Computed values

compound  symmetry  case  method  remark  result
YbNiBi₂  P4/nmm  (001) slab  RPBE  relaxed again to a volume 10% larger than its try's  RPBE ΔE_ads(*C) 3.98 eV; RPBE ΔE_ads(*O) -0.49 eV; DFT-RPBE ΔΔE_ads(C − O) 4.47 eV
AlZrF₇  P2₁/c  -  DFT-r2SCAN  -  shear modulus of elasticity 72 GPa; Young's modulus E 175 GPa
SrNiO₂  Pnma  -  DFT-r2SCAN  -  shear modulus of elasticity 32 GPa; Young's modulus E 80 GPa
Rh₂FeAl  Fm3̄m  (331) slab  DFT-r2SCAN  -  WF 4.43 eV
MgCd4Te5  I-4m2  -  the study of doping limits (r2SCAN+rVV10, against HSE06's band edges)  -  n-type doping limit below the CBM -0.13 eV; p-type doping limit above the VBM -0.02 eV
Ba2IrNbO6  P63mc  -  DFT-HSE06  -  volume per atom 13.6 Å³ per atom
Be₇HgPo₄Te₄  C2  -  DFT-r2SCAN  -  theoretical density 6.61 g/cm^3; decomposition energy (negative if stable) 36 meV/atom; E_coh per atom 3.05 eV/atom
ordered Hf₀.₅Ti₀.₅Ir₃  Fm3̄m  (111) slab, sites: 2  the study of adsorption in the RPA (on RPBE's orbitals and structures)  -  E_top − E_other for CO (RPA, most favorable other site) -0.05 eV
Mo2SbAs3Te4  P3m1  -  HSE06+D3  -  theoretical density 7.46 g/cm^3; decomposition energy (negative if stable) 131 meV/atom
K₁₉InSn(CN₂)₁₁  P1  -  derived from HSE06, and from the study of self-trapping (r2SCAN+rVV10, with the carrier's self-interaction removed), with any spin-orbit correction  -  calculated energy gap, corrected for any spin-orbit coupling, minus the depth of the self-trapped hole (STH) state measured from the VBM 1.46 eV
AcCuAs₂  P2₁/m  -  r2SCAN+rVV10  -  volume per atom 22.4 Å³ per atom
WNiPt  Ama2  (010) slab, spin-paired calculation  DFT-r2SCAN  -  surface formation energy 2.39 J/m^2